When Ag6ZnIn [P4/mmm] is calculated with r2SCAN, the CIE 1976 lightness is 92, the a* value is -1, the b* coordinate in CIELAB colour space is 3 and the C* value in CIELAB color space is 3.
When orthorhombic Mg5Pt2Sr [Immm, No. 71] is calculated with r2SCAN, the modulus of rigidity (G) is 24.6 GPa, the elastic modulus (E) is 63.6 GPa, the Poisson ratio (ν) is 0.29, the ρ is 5.50 g/cc, the bulk modulus B is 50.2 GPa and the universal anisotropy is 0.51.
When monoclinic AgBr3LiTl [P21/m, No. 11] is calculated with r²SCAN+rVV10, the energy spacing of the two uppermost valence bands is 0.00 eV.
We ran r²SCAN+U on monoclinic O8P2SbV [P21/m, No. 11] and found that its mean Bader charge on vanadium atoms is 2.04 e, its mean Bader charge on antimony atoms is 2.14 e, its mean Bader charge on phosphorus atoms is 3.87 e and its mean Bader charge on oxygen atoms is -1.49 e.
When PdAg2S [Cmcm] is calculated with r2SCAN, the mean Pd Bader volume is 16.7 Å3, the mean Ag Bader volume is 17.6 Å3 and the mean S Bader volume is 17.6 Å3.
When orthorhombic AlCu2Y6 [Immm, No. 71] is calculated with r2SCAN, the mean Bader charge on yttrium atoms is 1.08 e, the mean Bader charge on copper atoms is -2.00 e and the mean Bader charge on aluminum atoms is -2.46 e.
When monoclinic NbO6TiY [P21/c, No. 14] is calculated with r2SCAN, the shortest Ti–O distance is 1.77 Å, the shortest Nb–O distance is 1.83 Å and the shortest Y–O distance is 2.27 Å.
We ran r²SCAN shifted to the HSE06 gap on cubic F6Fr2NaPb [Fm-3m, No. 225] and found that its refractive index extrapolated to infinite wavelength is 1.75, its ε∞ is 3.06, its real refractive index (589 nm) is 1.53, its energy at which direct absorption first reaches 1 per micrometre is 1.52 eV, its calculated blueshift of the absorption onset from the bandgap is 0.27 eV and its energy at which direct absorption first reaches 10 per micrometre is 1.52 eV.
We ran r2SCAN on monoclinic Cu2GaS2Te [Cc, No. 9] and found that its mean Bader charge on copper atoms is 0.53 e, its mean Bader charge on gallium atoms is 0.99 e, its mean Bader charge on tellurium atoms is -0.40 e and its mean Bader charge on sulfur atoms is -0.83 e.
We ran r²SCAN shifted to the HSE06 gap on Na4WO5 [P-1] and found that its refractive index extrapolated to infinite wavelength is 1.86, its ε∞ is 3.47, its real refractive index (589 nm) is 1.91, its birefringence Δn at long wavelengths is 0.091, its birefringence at a wavelength of 589 nm is 0.106 and its Abbe number is 27.
We ran r2SCAN on RbNiPuS3 [Cmcm] and found that its mean Bader charge on rubidium atoms is 0.84 e, its mean Bader charge on nickel atoms is 0.54 e, its mean Bader charge on plutonium atoms is 1.86 e and its mean Bader charge on sulfur atoms is -1.08 e.
We ran r2SCAN on tetragonal GeLaNi2P [P4/nmm, No. 129] and found that its mean Bader charge on lanthanum atoms is 1.54 e, its mean Bader charge on nickel atoms is -0.21 e, its mean Bader charge on germanium atoms is -0.22 e and its mean Bader charge on phosphorus atoms is -0.91 e.
When cubic F12Mg3PbRb4 [Im-3m, No. 229] is calculated with r2SCAN, the F 2p PDOS per atom integrated over occupied states is 5.8 and the occupied F 2p band center relative to the valence band maximum is -2.46 eV.
When monoclinic BrCl5La2 [Pm, No. 6] is calculated with r²SCAN+rVV10, the calculated Eg is 4.18 eV.
We ran r2SCAN on tetragonal B2Nb2V [P4/mbm, No. 127] and found that its CIE 1976 lightness is 78, its a* value is 2, its b* coordinate in CIELAB colour space is 4 and its C* value in CIELAB color space is 4.
When tetragonal CaGeTe2 [P4/mmm, No. 123] is calculated with HSE06, the calculated Eg is 1.04 eV.
When C13H14ClN3O3Pt [P-1] is calculated with r²SCAN+rVV10, the mean Bader charge on nitrogen atoms is -0.98 e, the mean Bader charge on hydrogen atoms is 0.19 e, the mean Bader charge on platinum atoms is 0.84 e, the mean Bader charge on carbon atoms is 0.28 e, the mean Bader charge on oxygen atoms is -1.18 e and the mean Bader charge on chlorine atoms is -0.57 e.
We ran HSE06 on triclinic As2MoO9Rb2 [P-1, No. 2] and found that its calculated Eg is 4.33 eV.
When orthorhombic GaMnS4Sc [Pnma, No. 62] is calculated with r2SCAN, the elastic tensor component C11 is 108 GPa, the elastic tensor component C12 is 46.8 GPa, the elastic tensor component C13 is 48.0 GPa, the elastic tensor component C22 is 110 GPa, the elastic tensor component C23 is 47.6 GPa and the elastic tensor component C33 is 146 GPa.
We ran r2SCAN on orthorhombic Ca2Mg2Y [Cmmm, No. 65] and found that its R(450 nm) is 46 %, its R(550 nm) is 56 %, its R(633 nm) is 63 % and its R(650 nm) is 64 %.
When monoclinic AgKMgS2 [P2/c, No. 13] is calculated with r²SCAN+rVV10, the K 3p PDOS per atom integrated over occupied states is 6.0, the occupied K 3p band center relative to the valence band maximum is -13.66 eV, the Ag 4d PDOS per atom integrated over occupied states is 9.7, the occupied Ag 4d band center relative to the valence band maximum is -3.66 eV, the S 3p PDOS per atom integrated over occupied states is 5.2 and the occupied S 3p band center relative to the valence band maximum is -2.06 eV.
We ran r2SCAN on orthorhombic Al2Au4Zr [Pnma, No. 62] and found that its density of states at the Fermi level with spin-orbit coupling is 0.36 per eV per atom.
We ran r2SCAN on TaNb2Fe [I4/mmm] and found that its density of states at the Fermi level with spin-orbit coupling is 0.71 per eV per atom and its cohesive energy per atom with spin-orbit coupling (SOC) is 6.18 eV atom⁻¹.
We ran r2SCAN on monoclinic C4GaV8 [C2/m, No. 12] and found that its mean V Bader volume is 10.3 Å3, its mean Ga Bader volume is 19.2 Å3 and its mean C Bader volume is 10.7 Å3.